Simulation summary

Cd2Zn2S3Se (space group No. 42), neutral S self-interstitial, 32-atom cell; rev-vdW-DF2; calculated max. energy gap near EF: 0.839 eV; calculated energy separation between the highest filled and lowest empty states: 0.839 eV
Co2Ag3Al3 (space group No. 8); PBEsol+DMFT; calculated band gap Eg: 0.00 eV
delta-WN (space group No. 187), substitutional Y on the W site, 1 in 18; HSE (remark: doubtful: the cells may differ in a second way, such as a distortion that only some of them made, so their differences needn't come from the stated change); electronic density of states near the Fermi level (within about 0.4 eV): 0.311 states/eV per atom
Ir5InGa4 (space group No. 123), (101) surface, 11.8 Å film; SevenNet-0 (machine-learned potential); surface energy: 1.66 J/m²
Na7Ag5Sb4O16 (space group No. 3); SevenNet-0 (machine-learned potential); elastic-constant Debye temperature TD: 298.0 K
Mn3Ni (space group No. 139), (100) surface, 8.7 Å film; DFT-LDA (remark: doubtful); electronic density of states near the Fermi level (within about 0.2 eV): 1.252 states/eV per atom; spin polarization P close to the Fermi level: -10.31 %; maximum local spin moment: 2.417 μB
La4InTe3 (space group No. 139), (100) surface, 12.8 Å film; GGA-PBEsol; electronic density of states near the Fermi level (within about 0.2 eV): 0.462 states/eV per atom
In2GaSb3 (space group No. 12); GGA-PBEsol; electronic density of states near the Fermi level (within about 0.4 eV): 0.380 states/eV per atom
In3AlO6 (space group No. 187), neutral vacancy on the O sublattice (next to 4 In), 30-atom cell; GGA-PBEsol; calculated max. energy gap near EF: 1.432 eV; calculated energy separation between the highest filled and lowest empty states: 1.432 eV
Mg4Ir2GeSi (space group No. 187), substitutional Al on the Ge site, 1 in 4; LDA+SOC (remark: doubtful: it includes the strain energy of another functional's geometry); ΔE_sub: -0.10 eV
Cu5AgZnO8 (space group Immm); GAM; mean atomic volume: 13.8 Å3/atom
MoPd2 (space group No. 63), (001) surface, 11.1 Å film; HSE; electronic density of states near the Fermi level (within about 0.2 eV): 0.594 states/eV per atom
güggenite (MgCu2O3); r²SCAN; formation energy per atom: -1.42 eV per atom
In4Ag3AuAs8 (space group No. 2); GGA-PBEsol; calculated band gap Eg: 0.00 eV
Mo8Cr (space group No. 139), (100) surface, 9.3 Å film; HSEsol; WF: 4.04 eV
BaMg3 (space group No. 225), (110) surface, 22.0 Å film; vdW-DF-cx; WF: 1.34 eV
MgLa2Zn4In3 (space group No. 21), substitutional Hg on the In site (4-fold site), 1 in 9; r²SCAN; ΔE_sub: 0.42 eV
BaGa2Al4, (110)-cut slab, about 9 Å thick (on the ordered crystal's own axes); WC; WF: 3.93 eV
MgCdZnHgS4 (space group I-4); r2SCAN0; calculated band gap Eg: 3.30 eV
Ba3SrLa2O6 (space group No. 5); GGA-PBEsol; mean atomic volume: 18.4 Å3/atom
SnGe10Si (space group No. 156), neutral vacancy on the Ge sublattice (site 9 of 10), 48-atom cell, from the pure elements; DFT-LDA (remark: doubtful: it includes the strain energy of another functional's geometry); formation energy: 2.48 eV
Pt2TeSCl4 (space group No. 1); r2SCAN+rVV10; average electron effective mass: 0.79 mₑ
Sr2OsO6 (space group P-3), neutral O interstitial, 27-atom cell, from the pure elements; TM (remark: doubtful: it includes the strain energy of another functional's geometry); formation energy: 1.24 eV
Nb3MoRu (space group No. 63), (001) surface, 9.0 Å film; optPBE-vdW (remark: doubtful: it includes the strain energy of another functional's geometry); surface energy: 2.57 J/m²
In2Ga3As4Sb (space group I-4m2), (100) surface, 8.4 Å film; r²SCAN; calculated Eg^dir: 0.825 eV
Au5Ag2Cu (space group I4/mmm), (100) surface, 10.0 Å film; BEEF-vdW (remark: doubtful: it includes the strain energy of another functional's geometry); surface energy: 0.88 J/m²
Ba4PdSeI2 (space group No. 10), neutral Pd self-interstitial, 32-atom cell; GGA-PBEsol; electronic density of states near the Fermi level (within about 0.4 eV): 0.643 states/eV per atom
In3Ga2P5 (space group No. 5), neutral Ga-on-P antisite (site 3 of 3), 30-atom cell, from the pure elements; GGA-PBEsol; formation energy: 2.37 eV
HfZrCoAs (space group No. 11), (001) surface, 14.0 Å film; mBEEF (remark: doubtful: it includes the strain energy of another functional's geometry); surface energy: 1.75 J/m²
RuNi4 (space group No. 87), neutral C interstitial, 30-atom cell, Ru-rich; optB88-vdW (remark: doubtful: it includes the strain energy of another functional's geometry); formation energy: 1.16 eV
Rb2N3I (space group P4/mbm), Se substituting for N (5-fold site), 1 in 12; GGA-PBEsol; ΔE_sub: 2.17 eV
Y2NiZn (space group Fm-3m); r²SCAN; electronic density of states near the Fermi level (within about 0.4 eV): 0.644 states/eV per atom